First-principles data

According to GAM, Al2Pt3Sc (space group P63/mmc) (remark: doubtful: it includes the strain energy of another functional's geometry) has a ΔEf of -0.8 eV per atom.
At the LDA level, a thin film exposing the (001) face of Zr3Se4 (around 12 Å in thickness) shows a mean density of states in a window of roughly ±0.2 eV centred on EF of 0.397 states/eV per atom.
At the HSE06+D3(BJ) level, the point defect In_{Mo} (next to 3 S and 3 Se) in V2Mo2S5Se3 (space group P1) (1 out of 4) (remark: doubtful) shows a cell spin magnetic moment of 4.594 μB.
At the PET-MAD-S 1.6 (machine-learned potential) level, the (10-10) surface of ScNb2B6 (space group P6/mmm) (4.6 Å film) shows a γ_surf of 3.7 J m⁻².
At the SevenNet-0 (machine-learned potential) level, Co4Zr3Ge4 (space group Immm) shows a Debye temperature derived from elastic moduli of 346.9 K.
At the HSE06 level, Co9MoTa2 (space group P-3m1) shows a theoretical bandgap energy of 0.0 eV.
According to PET-OMat-S+D3(BJ) (machine-learned potential), NaCs7Te8 (space group Cm) has a ΔEf of -0.8 eV per atom.
According to PBEsol, the (100) surface of Ba3Sr2Ca (space group Cmmm) (9.9 Å film) has an E_vac − EF of 2.5 eV.
According to r²SCAN, a neutral Si vacancy (next to 5 Si, 4 Ti and 1 W) in Ti3WSi8 (space group C222) (24-atom cell) has an average displacement of first-nearest-neighbor atoms away from the defect site of -0.016 Å and a maximum displacement of a host atom from its unrelaxed position of 0.089 Å.
According to LAK, TaNb4ZrGe4 (space group P4/m) (remark: doubtful: it includes the strain energy of another functional's geometry) has an enthalpy of mixing ΔH_mix from the P4/m end members Zr5TaGe4 and Nb5TaGe4 of 5.640 meV atom⁻¹.
At the WC level, Sb4SeTe5 (space group Imm2) shows a mean density of states in a window of roughly ±0.2 eV centred on EF of 0.654 states/eV per atom.
At the PBEsol level, Ag6Au2Fe (space group P-1) shows a net spin moment of 0.3 Bohr magnetons per atom.
At the WC level, the point defect La_{Ba} (site 1 of 2) in Ru2ScBa3O9 (space group P-3m1) (1 out of 6) (remark: doubtful: it includes the strain energy of another functional's geometry) shows a substitutional energy of -1.2 eV.
At the r²SCAN level, the (11-20) surface plane of Al2AgAu2Sr (space group P-3m1) (8.8 Å slab) shows a mean density of states in a window of roughly ±0.2 eV centred on EF of 0.479 states/eV per atom.
According to r²SCAN-L, CoRhAs2 (space group P21/m) has a mean density of states in a window of roughly ±0.2 eV centred on EF of 0.621 states/eV per atom.
According to rSCAN, MoCrSr4O8 (space group Cmmm) has a net spin moment of 0.3 Bohr magnetons per atom.
At the PBEsol level, AlGa2InO6 (space group R-3) shows a ΔEf of -2.1 eV per atom.
At the RPA@r²SCAN level, NaLiTiF6 (space group P312) (remark: doubtful: it includes the strain energy of another functional's geometry) shows an enthalpy of mixing ΔH_mix from the P-31m end members Li2TiF6 and Na2TiF6 of 20.81 meV atom⁻¹.
According to SG4, Ga4TaNb3O16 (space group C2) (remark: doubtful: it includes the strain energy of another functional's geometry) has an enthalpy of mixing ΔH_mix from the P2/c end members GaTaO4 and GaNbO4 of -0.163 meV atom⁻¹.
According to optPBE-vdW, the point defect Bi_{Ni} in NiLaO3 (space group R-3c) (1 out of 8) has a mean density of states in a window of roughly ±0.4 eV centred on EF of 0.293 states/eV per atom.
At the HSEsol level, the (110) surface plane of AuIrTi4 (space group P4/mmm) (4.3 Å slab) shows a mean density of states in a window of roughly ±0.2 eV centred on EF of 0.817 states/eV per atom.
At the mBEEF level, the point defect V_{Si}^{0} (site 3 of 9) in Sn2GeSi9 (space group P3m1) (48-atom cell, μi = μi(pure element)) (remark: doubtful: it includes the strain energy of another functional's geometry) shows an E_f of 2.6 eV.
According to PBEsol, MnPbZnMgO6 (space group R3) has a volume of 11 A^3/atom.
At the PET-MAD-S 1.6 (machine-learned potential) level, Ta8B3P (space group P422) shows a G_VRH of 145.7 GPa, a VRH-averaged elastic modulus E of 356.6 GPa, a highest zone-center phonon frequency of the computed cell of 568.9 cm-1, an enthalpy of mixing ΔH_mix from the I4/mcm end members Ta2B and Ta2P of -41.86 meV atom⁻¹, a Poisson's ratio (Voigt–Reuss–Hill average) of 0.224 and a polycrystalline longitudinal elastic wave velocity vl of 5.239 km/s.